gas-phase reaction Rh(C2H4)2(acac) + SiH2Cl2 → Rh(SiH2Cl)(C2H4)2(acac)Cl, acac: acetylacetonate | ωB97X-D3(BJ) | Hirshfeld atomic charge on rhodium in reactant 1: 0.36 e | internuclear distance of the reacting Si–Cl bond in the second reactant: 2.04 Å | second-reactant Mayer bond order for the Si–Cl bond that undergoes reaction: 1.18 | silicon partial charge in reactant 2 (Hirshfeld scheme): 0.35 e